DFT results

According to r²SCAN, Ti$_{2}$RhGe$_{2}$ [P4/mbm] has a ħω_p (intraband, unscreened) of 1.90 eV, a smallest principal value of unscreened ħω_p of 1.35 eV, a lowest plasmon energy of 17.83 eV, an opaque-surface solar absorptance α$_{sol}$ of 48 %, a fraction of daylight transmitted by a 10-nm-thick film of 22 % and a spectral width of the hyperbolic regime of 0.00 eV.
According to r²SCAN+rVV10, K$_{3}$La$_{2}$YSe$_{6}$ [C2/m] has an avg. Bader charge (K) of 0.80 e, an avg. Bader charge (La) of 1.85 e, an avg. Bader charge (Y) of 1.98 e and an avg. Bader charge (Se) of -1.35 e.
According to r²SCAN+rVV10, SrBeI$_{4}$ [P2$_{1}$/m] has a convex hull distance ΔE$_{hull}$ of 9 meV/atom, an E$_{coh}$ of 3.23 eV atom⁻¹, a density of 4.35 g/cm³ and a formation energy E$_{f}$ calculated with spin–orbit coupling (SOC) of -1.269 eV atom⁻¹.
According to r²SCAN, Cs2BaNpO6 [Fm-3m] has a mean atomic volume of 19.8 Å^3/atom.
According to r²SCAN, Sc2InSe [R3m] (remark: metallic, and in good metals electrons carry most of the heat) has an electronic contribution to the thermal conductivity (WF law, PBEsol, 300 K) of 15 W/(m·K), a Pugh's ratio B/G of 1.82, a longitudinal elastic wave velocity (v$_{l}$) of 4.91 km/s, a shear sound velocity of 2.77 km/s, a mean acoustic wave velocity of 3.08 km/s, a T$_{D}$ of 324 K and a minimal lattice thermal conductivity (k$_{min}$) of 0.73 W/(m·K).
At the r²SCAN level, Ba$_{2}$LaIr [R3m] shows a principal EFG component V$_{zz}$ at the La site of 3.69 ×10²¹ V/m², an EFG asymmetry (La) of 0.00, a magnitude of the La quadrupole coupling constant of 18.4 MHz and a highest pure quadrupole resonance frequency of lanthanum of 3.94 MHz.
At the HSE level, C13H20O7 [P21] shows a theoretical VBM–CBM gap of 6.21 eV.
According to r²SCAN, Fe$_{4}$SnSb$_{12}$ [Im$\bar{3}$] has a bulk elastic modulus of 72 GPa.
According to r²SCAN, MnCuTlS2 [I-4m2, tetragonal] has a splitting between the top valence band and the next same-spin band of 0.00 eV.
According to r²SCAN+rVV10, RbYGeS$_{3}$ [P2$_{1}$/m] has an electron DOS effective mass of 1.6 m_0, a N$_{c}$ at 300 K of 5.3e+19 per cm³, an E$_{CB2}$ − E$_{CB1}$ of 0.77 eV, a hole effective mass m$_{p}$* of 1.0 m_0, a valence band DOS mass of 4.4 m_0 and a hole effective density of states (Nv) at 300 K of 2.3e+20 per cm³.
According to r²SCAN+rVV10, K$_{3}$Sc$_{2}$InTe$_{6}$ [C2/m] has an E$_{f}$ of -1.23 eV atom⁻¹.
At the r²SCAN level, AgZn$_{4}$Al [F$\bar{4}$3m] shows a reflectance trough wavelength of 670 nm and a reflectance R(λ$_{dip}$) of 76 %.
At the r²SCAN level, Sr3Ni4Ir2As6 [Immm] shows a ħω_p (intraband, unscreened) of 3.47 eV, a smallest principal value of unscreened ħω_p of 2.77 eV, a lowest plasmon energy of 15.46 eV, a −Re(ε)/Im(ε) at a wavelength of 633 nm of 0.06, an opaque-surface solar absorptance α$_{sol}$ of 48 % and a fraction of daylight transmitted by a 10-nm-thick film of 39 %.
At the r²SCAN level, Sc$_{2}$RuP [Amm2] shows a mean atomic volume of 17.5 Å^3/atom.
According to r²SCAN+rVV10, NaNpSe$_{2}$ [R$\bar{3}$m] has an electron DOS effective mass of 0.76 m_0, a N$_{c}$ at 300 K of 1.6e+19 per cm³, a CB1–CB2 separation within the CBM spin channel of 0.56 eV, an exchange splitting between the conduction band minima of the two spin channels of 0.58 eV, a hole effective mass m$_{p}$* of 1.1 m_0 and a valence band DOS mass of 0.79 m_0.
According to r²SCAN+rVV10, C14H14AgN5O2 [P2/c, monoclinic] has an avg. Bader charge (Ag) of 0.61 e, an avg. Bader charge (C) of 0.23 e, an avg. Bader charge (O) of -0.64 e, an avg. Bader charge (N) of -0.75 e and an avg. Bader charge (H) of 0.08 e.
At the r²SCAN level, ordered Ba$_{1.5}$Ca$_{0.5}$PbO$_{3}$ [P$\bar{3}$m1] shows a mean atomic volume of 19.6 Å^3/atom.
At the r²SCAN level, Ni4Rh3Ir [C2/m] shows a Ni-site μ$_{spin}$ magnitude (incl. SOC) of 0.94 μB, a Rh-site μ$_{spin}$ magnitude (incl. SOC) of 0.85 μB, an Ir-site μ$_{spin}$ magnitude (incl. SOC) of 0.71 μB and a net spin magnetic moment including spin–orbit interaction of 6.70 μB per formula unit.
According to r²SCAN+U, CsMnMo$_{2}$O$_{8}$ [C2/m] has an average Bader volume per Cs atom of 37.1 Å3, an average Bader volume per Mn atom of 7.8 Å3, an average Bader volume per Mo atom of 11.4 Å3 and an average Bader volume per O atom of 17.9 Å3.
According to HSE, InSnSb [Cm] has a theoretical SOC-corrected band gap of 0.00 eV.
According to r²SCAN+rVV10, La2SbN [Pnma] has a principal EFG component V$_{zz}$ at the Sb site of 8.57 ×10²¹ V/m², an EFG asymmetry (Sb) of 0.31, a magnitude of the Sb quadrupole coupling constant of 112 MHz, a highest pure quadrupole resonance frequency of antimony of 33.1 MHz, a principal EFG component V$_{zz}$ at the N site of -1.87 ×10²¹ V/m² and an EFG asymmetry (N) of 0.83.
At the r²SCAN level, ScAu$_{6}$Zn$_{6}$ [Immm] shows a DOS at the Fermi level of 0.34 per eV per atom.
At the r²SCAN level, PdSb2 [Pnnm] shows an average Bader volume per Pd atom of 20.0 Å3 and an average Bader volume per Sb atom of 25.9 Å3.
At the r²SCAN+rVV10 level, Ba$_{8}$RhAs$_{3}$Cl$_{4}$ [R$\bar{3}$m] shows an electron band mass of 1.20 m_0.
At the r²SCAN level, Fe$_{6}$ZnGe [P$\bar{6}$m2] shows a zinc site moment of -0.11 μB and a germanium site moment of -0.15 μB.
According to r²SCAN, Ba$_{3}$PbCl$_{4}$F$_{4}$ [P4mm] has a mean atomic volume of 22.6 Å^3/atom.
According to r²SCAN, ZrCd$_{3}$ [Pm$\bar{3}$m] has a ħω_p (intraband, unscreened) of 3.59 eV, a lowest plasmon energy of 10.34 eV, an opaque-surface solar absorptance α$_{sol}$ of 48 %, a fraction of daylight transmitted by a 10-nm-thick film of 38 % and a mean interband ε″ (800–2500 nm) of 26.
At the r²SCAN+rVV10 level, cubic MoF6 [Im-3m] shows an electron DOS effective mass of 41 m_0, a N$_{c}$ at 300 K of 6.5e+21 per cm³, an E$_{CB2}$ − E$_{CB1}$ of 0.00 eV, a hole effective mass m$_{p}$* of 16 m_0, a valence band DOS mass of 32 m_0 and a hole effective density of states (Nv) at 300 K of 4.5e+21 per cm³.
At the r²SCAN level, Y$_{3}$Zr$_{7}$Ir$_{4}$ [C2/m] shows an absorption cross section per unit volume of a small sphere in water from 400 to 700 nm of 15 μm²/μm³ and an absorption cross section per unit volume of a small sphere in water from 700 to 1350 nm of 5.6 μm²/μm³.
According to r²SCAN, GaAsO$_{4}$ [I$\bar{4}$] has an energy offset between the first and second valence bands of 0.00 eV.
According to r²SCAN+rVV10, Ag3Sn3Se8 [R-3m] has a per-atom electron population of the occupied Ag(4d) states of 9.7, a barycentre of the filled part of the Ag 4d band referenced to the Fermi energy of -4.00 eV, a per-atom electron population of the occupied Sn(5s) states of 1.3, a barycentre of the filled part of the Sn 5s band referenced to the Fermi energy of -8.16 eV, a per-atom electron population of the occupied Sn(5p) states of 2.0 and a per-atom electron population of the occupied Se(4p) states of 4.6.
At the r²SCAN level, Hf$_{6}$MnFe$_{5}$ [Immm] shows an E$_{f}$ of -0.11 eV atom⁻¹.